DFT results

1. H12K2N6Sn in R-3, no. 148, small electron polaron: DFT (r2SCAN) (remark: no self-trapped carrier was found) E_ST 0.00 eV
2. As2Mg(110) in I4122, no. 98, terminated by a half-occupied layer of Mg over 2 As, from the bulk band edges: DFT (r2SCAN) ionization potential 4.62 eV